Computed values

- tetragonal LiSbO2 (P4mm): DFT (LDA) calculated minimum vertical band gap 1.746 eV